Calculated properties

A (001) slab of BaCsGe4Sr2 in Pmmn, #59 was studied in r²SCAN, where its surface energy equals 0.1 J/m².
Within r²SCAN, CLaSi2W2 in P4/mmm, #123 is found to have a net magnetic moment of 0.0 μB per atom.
NiTa2O6 in P42/mnm was studied in r²SCAN+U, where its shear modulus equals 95 GPa and its Young's modulus equals 249 GPa.
Within r²SCAN+U, AuCa2Cu6O24Pt7 in P-1, #2 is found to have a bulk modulus of 211 GPa.
Within r²SCAN, a (130) slab of CaO4Zr2 in Cmcm, #63 is found to have a work function of 2.5 eV.
Within r²SCAN, a (10-11) slab of Ca3Si2Te6 in P-31c, #163 is found to have a surface energy of 0.5 J/m².
Within r²SCAN, CaMg4O5 in I4/m, #87 is found to have a formation energy of -2.9 eV per atom.
Within r²SCAN+U, vonsenite (BFe3O5) is found to have a bulk modulus of 173 GPa.
CuGa35N36 in P3m1, #156 was studied in r²SCAN, where its density equals 6.10 g/cm³, its energy above competing phases equals 42 meV/atom and its cohesive energy equals 4.42 eV/atom.
Within the study of a magnetic slab (r²SCAN), RbMnZnAs2 in P42/mmc is found to have a rise of the most magnetic element's moment at the face of -0.01 μB.
Be2Li6O5 in P-1, #2 was studied in r²SCAN, where its bulk modulus equals 85 GPa.
Within r²SCAN, Al2CNi6 in Fm-3m, #225 is found to have a shear modulus of 62 GPa and a Young's modulus of 170 GPa.
Within r²SCAN+rVV10, MgIn10Se10S6 in Pnnm is found to have a formation energy of -0.8 eV per atom.
La3CNCl2 in R3m was studied in HSE06, where its calculated least direct gap equals 0.84 eV.
NiSiP in P21/c (no spin) was studied in r²SCAN, where its formation energy equals -0.3 eV per atom.
BiNaO4Ti in P2/c, #13 was studied in HSE06, where its calculated least direct gap equals 3.61 eV.
The (10-1) surface of BaHf6N9 in P2/m was studied in r²SCAN (remark: perhaps lowered by a distortion), where its surface energy equals 0.9 J/m².
Within r²SCAN, Mo3TcV4 in R-3m, #166 is found to have a shear modulus of 88 GPa and a Young's modulus of 237 GPa.
Au2C3Ti4 in P-3m1, #164 was studied in r²SCAN, where its density equals 9.02 g/cm³, its cohesive energy equals 6.21 eV/atom and its states at Fermi level equals 0.434 per eV per atom.
Within r²SCAN, As2HfMg in I4_1/amd, #141 is found to have a density of 7.19 g/cm³, a cohesive energy of 4.38 eV/atom and a states at Fermi level of 0.073 per eV per atom.
Within r²SCAN+rVV10, AlNb3Sb3Si2 in Pmmn, #59 is found to have a density of 7.25 g/cm³, an energy above competing phases of 30 meV/atom, a cohesive energy of 5.13 eV/atom and a states at Fermi level of 0.27 per eV per atom.
TeZn in P4_2/mnm, #136 was studied in a fit to the RPA's screening (on r²SCAN's bands), where its inverse range of the screening equals 1.15 Å⁻¹.
The (20-1) surface of Ba23HfN8F24 in Cm was studied in r²SCAN (remark: may be polar), where its surface energy equals 0.3 J/m².
Within r²SCAN, Nd4SmTbTa2N8 in C2/m is found to have a bulk modulus of 172 GPa.